Calculated properties

Ta impurity at the Σ9 (114)[1-10] symmetric tilt grain boundary in face-centered cubic Rh (replacing the most tightly squeezed rhodium atom, one solute atom for every 1.23 nm²) was studied in r²SCAN (remark: this method missed its lab check), where its dopant or impurity segregation energy, bulk Rh substitutional site as zero (negative if trapped) equals 0.33 eV.